Computed values

Formula  System  Theory  Partial charge on Y from IAO population analysis [e]  NO3 ligand charge (IAO) [e]  Average H2O ligand charge (IAO) [e]  IAO charge on the hydroxide ligand [e]  Maximum hydrogen IAO charge [e]
[Y(NO3)(OH)(H2O)5]⁺(aq)  distorted dodecahedral, singlet, ligand bound by 2 O; ligand, in any protonation state: nitrate  ωB97M-V/SMD//B3LYP-D4 with no outer waters  1.42  -0.70  0.17  -0.57  0.434